Simulation summary

[DFT-HSE06] Cs4Pb3GeSb4 (Cm): energy of mixing from CsGeSb and CsPbSb in the P63mc structure = 13.98 meV/atom